Simulation summary

Q: What does PBE+D3(BJ) give for Sb substituting for Se (site 1 of 3) in Pt2SSe3 (P3m1) (1 in 12) (remark: doubtful: the average over energy may be far from the value at the Fermi level itself, and can even change the other way)?
A: The density of states within about 0.4 eV of the Fermi energy is 0.263 states/eV per atom.

Q: What does DFT-PBE give for a neutral oxygen vacancy in anatase-type ZrO2 (O-rich environment, 30 atoms per supercell)?
A: The ΔE_f is 6.3 eV.

Q: What does PET-OMAD-S (machine-learned potential) give for Pt6SiGe2 (#174)?
A: The bulk modulus is 206 GPa.

Task: estimate the PET-MAD-S 1.6+D3(BJ) (machine-learned potential) result for the (010) surface of orthorhombic ZnGeN2 (Pna21) (13.0 Å film).
Answer: γ_surf 2.1 J m⁻²

Q: What does DFT-PBEsol give for ScCd3 (0001) (#194) (9.6 Å thick film)?
A: The work function φ is 4.0 eV.

Task: estimate the RPBE result for the neutral potassium self-interstitial in K4I3Cl (#221) (vs. pure elements, 32 atoms/cell) (remark: doubtful: it includes the strain energy of another functional's geometry).
Answer: ΔE_f 1.8 eV

Task: estimate the vdW-DF-C09 result for NaCl-type KH (110) (7.9 Å thick film).
Answer: electron affinity 0.3 eV

Task: estimate the DFT-PBE result for a (010) film of PdNiSi2 (about 11 Å thick (on the ordered crystal's own axes), with Ge for the outermost Si).
Answer: density of states within about 0.2 eV of the Fermi energy 0.432 states/eV per atom

Q: What does DFT-PBE give for a zirconium-on-scandium substitution in CsCl-type ScRu (x_Zr = 25%)?
A: The density of states within about 0.4 eV of the Fermi energy is 0.666 states/eV per atom.

Task: estimate the SevenNet-0 (machine-learned potential) result for NiSnSb2 (#160).
Answer: elastic stiffness coefficient c44 3.51 GPa, Poisson's ratio from the Hill-averaged bulk and shear moduli 0.440, v_L (polycrystal) 3.092 km/s, aggregate shear-wave velocity V_S 1.010 km/s and Debye temperature derived from elastic moduli 111.7 K

Task: estimate the SCAN result for InI (010) (#63) (12.4 Å thick film).
Answer: ionization energy 5.0 eV

Q: What does DFT-PBEsol give for MgCo2S4 (#227)?
A: The lattice parameter a is 9.664 Å.

Task: estimate the PBE+U result for a bismuth-on-titanium substitution (site 2 of 2) in LiTi2O4 (#44) (sublattice concentration 1/10).
Answer: density of states within about 0.4 eV of the Fermi energy 0.147 states/eV per atom

Task: estimate the DFT-PBE result for Na3Au (#225).
Answer: mean atomic volume 25 A^3/atom

Q: What does revPBE+D3(BJ) give for a neutral Si vacancy in SiGe2N4 (P21/m) (28-atom cell, from the pure elements) (remark: doubtful: it includes the strain energy of another functional's geometry)?
A: The ΔE_f is 11.5 eV.

Task: estimate the DFT-PBEsol result for ZrTiN2 (10-10) (#166) (4.5 Å thick film).
Answer: γ_surf 2.9 J m⁻²